Calculated properties

According to PBEsol, Rb2NaAgTi2O6 in C2 (+6.75% shear strain between [001] and [010]) has an energy relative to the unstrained cell of 5.180 meV/atom and a shear stress of 1.701 GPa.